DFT results

| crystal | space group | method | calculated density [g cm⁻³] | mean distance to the closest neighbouring atom [angstrom] | cell length a [angstrom] | unit cell dimension b [angstrom] | c [angstrom] | β angle of the conventional unit cell [°] |
|---|---|---|---|---|---|---|---|---|
| Ge2SnN4 | P21/m | PBE | 5.349 | 1.887 | 8.368 | 3.227 | 8.430 | 119.2 |